Calculated properties

When intermetallic CaHfTiPt₂ (I4̄m2, #119) is calculated with r²SCAN, the magnitude of the Hf quadrupole coupling constant is 1821 MHz and the highest Hf NQR frequency is 390 MHz.